Computed values

Q: What does MACE-MPA-0 (machine-learned potential) give for tetragonal Ru2Pt2CuAgAl12 (I4mm)?
A: The max. Γ phonon freq. (computed cell) is 387.1 cm-1.

Q: What does PET-MAD-S 1.6 (machine-learned potential) give for monoclinic BaSrY2F10 (C2/m)?
A: The max. Γ phonon freq. (computed cell) is 546.3 cm-1.